compound  space group  system  theory  result  experiment
Ni4Pd4ScSn8Zr7  Imm2, No. 44  -  r2SCAN  density 7.82 g/cm³; energy above the convex hull of competing phases 19 meV atom⁻¹; E_coh per atom 5.16 eV atom⁻¹; DOS at the Fermi level 0.27 per eV per atom  -
As4C16Hf15Ti4  P-3m1, No. 164  -  r2SCAN+rVV10  density 10.90 g/cm³; energy above the convex hull of competing phases 37 meV atom⁻¹; E_coh per atom 7.61 eV atom⁻¹; DOS at the Fermi level 0.25 per eV per atom  -
Cs2La2Te3  R-3m, No. 166  -  vdW-DF-cx  density 4.81 g/cm³; energy above the convex hull of competing phases 73 meV atom⁻¹; DOS at the Fermi level 0.50 per eV per atom  -
Bi2Ca4O  I4/mmm, No. 139  -  r2SCAN+rVV10  density 5.41 g/cm³; energy above the convex hull of competing phases -65 meV atom⁻¹; E_coh per atom 4.16 eV atom⁻¹  -
AgAl13K2Te20  P1, No. 1  -  r2SCAN+rVV10  density 4.37 g/cm³; E_coh per atom 3.47 eV atom⁻¹  -
CaCu5-type Co5La  -  -  r2SCAN  density 8.16 g/cm³; E_coh per atom 4.55 eV atom⁻¹; DOS at the Fermi level 0.829 per eV per atom  density 8.03 g/cm³ (X-ray density)
Ga2NiSe4  P-3m1, No. 164  -  r2SCAN+rVV10  density 5.42 g/cm³; energy above the convex hull of competing phases -12 meV atom⁻¹; E_coh per atom 3.72 eV atom⁻¹  -
InLa2Ni2  Cmmm, No. 65  -  PBEsol  density 7.65 g/cm³; energy above the convex hull of competing phases -12 meV atom⁻¹; DOS at the Fermi level 0.71 per eV per atom  -
Be3MgSe3Te  Pmn21, No. 31  -  r2SCAN  density 4.18 g/cm³; energy above the convex hull of competing phases 54 meV atom⁻¹; E_coh per atom 3.79 eV atom⁻¹  -
STe4Y4  I4/m, No. 87  -  r2SCAN  density 5.50 g/cm³; E_coh per atom 4.93 eV atom⁻¹; DOS at the Fermi level 0.515 per eV per atom  -
Ca5Mo6O30Zn7  P-1, No. 2  -  r2SCAN  density 3.63 g/cm³; energy above the convex hull of competing phases 124 meV atom⁻¹; E_coh per atom 5.17 eV atom⁻¹  -
CHf3N  R3m, No. 160  -  r2SCAN  density 12.98 g/cm³; energy above the convex hull of competing phases 18 meV atom⁻¹; E_coh per atom 7.56 eV atom⁻¹; DOS at the Fermi level 0.60 per eV per atom  -
O12Re2Sc5  C2/m, No. 12  -  r2SCAN  density 6.08 g/cm³; energy above the convex hull of competing phases 39 meV atom⁻¹; E_coh per atom 6.72 eV atom⁻¹  -
NiO3Sr2  Immm, No. 71  -  r2SCAN+rVV10  density 5.60 g/cm³; energy above the convex hull of competing phases -21 meV atom⁻¹; E_coh per atom 5.33 eV atom⁻¹  -
Cs4I12Mg3Pb  R-3m, No. 166  -  r2SCAN  density 4.39 g/cm³; energy above the convex hull of competing phases 23 meV atom⁻¹; E_coh per atom 2.68 eV atom⁻¹  -
AuN2Re  R-3m, No. 166  -  r2SCAN  density 14.39 g/cm³; energy above the convex hull of competing phases 280 meV atom⁻¹; E_coh per atom 4.90 eV atom⁻¹; DOS at the Fermi level 0.51 per eV per atom  -
Ti2WZn  Fm-3m, No. 225  -  r2SCAN  density 9.21 g/cm³; energy above the convex hull of competing phases 78 meV atom⁻¹; E_coh per atom 4.79 eV atom⁻¹; DOS at the Fermi level 0.94 per eV per atom  -
BeTeZr  Cmcm, No. 63  -  r2SCAN  density 5.96 g/cm³; energy above the convex hull of competing phases 5 meV atom⁻¹; E_coh per atom 4.67 eV atom⁻¹; DOS at the Fermi level 0.23 per eV per atom  -
HgIn15O24  P2/c  -  r2SCAN  density 7.24 g/cm³; energy above the convex hull of competing phases 26 meV atom⁻¹; E_coh per atom 4.35 eV atom⁻¹  -
B3C2IrTi4  P-3m1, No. 164  -  r2SCAN  density 7.18 g/cm³; energy above the convex hull of competing phases 70 meV atom⁻¹; E_coh per atom 6.92 eV atom⁻¹; DOS at the Fermi level 0.25 per eV per atom  -
Ca5Cu2Ga2As4S2  P63mc  -  r2SCAN+rVV10  density 4.25 g/cm³; energy above the convex hull of competing phases 10 meV atom⁻¹; E_coh per atom 4.21 eV atom⁻¹  -
AtCdCu16Ga15S15Se16  P1, No. 1  -  r2SCANh  density 5.19 g/cm³; energy above the convex hull of competing phases 27 meV atom⁻¹  -
AlFe2Ge2Os  I4mm, No. 107  -  r2SCAN  density 9.20 g/cm³; energy above the convex hull of competing phases 117 meV atom⁻¹; E_coh per atom 4.89 eV atom⁻¹; DOS at the Fermi level 0.45 per eV per atom  -
Nb2O7Sr3  I4/mmm, No. 139  -  r2SCAN  density 5.55 g/cm³; energy above the convex hull of competing phases 12 meV atom⁻¹; E_coh per atom 6.25 eV atom⁻¹; DOS at the Fermi level 0.21 per eV per atom  -
V2O5  C2/m  -  r2SCAN+D4  density 3.29 g/cm³; energy above the convex hull of competing phases 55 meV atom⁻¹  V2O5 (Pmmn): density 3.4 g/cm³ (given as relative density)
orthorhombic BeSiN2  Pna21  -  BEEF-vdW  density 3.19 g/cm³; energy above the convex hull of competing phases -145 meV atom⁻¹  density 3.24 g/cm³ (298 K, X-ray)
CaCdHf2O6  Pmc21  -  r2SCAN  density 8.01 g/cm³; energy above the convex hull of competing phases 5 meV atom⁻¹; E_coh per atom 6.51 eV atom⁻¹  -
LuNi4As2  P42/mnm  -  r2SCAN  density 9.81 g/cm³; energy above the convex hull of competing phases -6 meV atom⁻¹; E_coh per atom 4.72 eV atom⁻¹; DOS at the Fermi level 0.64 per eV per atom  -
Ca8In2O11  P1, No. 1  without spin polarization  r2SCAN  density 4.11 g/cm³; E_coh per atom 5.36 eV atom⁻¹  -
Al8GaN9  P3m1, No. 156  -  r2SCAN  density 3.61 g/cm³; energy above the convex hull of competing phases 3 meV atom⁻¹; E_coh per atom 5.67 eV atom⁻¹  -
Mo6Te8Th  R-3, No. 148  -  r2SCAN  density 8.04 g/cm³; energy above the convex hull of competing phases 47 meV atom⁻¹; E_coh per atom 4.31 eV atom⁻¹  -
B5HfNbSnTi  P-6m2, No. 187  -  r2SCAN  density 8.04 g/cm³; energy above the convex hull of competing phases 101 meV atom⁻¹; E_coh per atom 6.56 eV atom⁻¹; DOS at the Fermi level 0.28 per eV per atom  -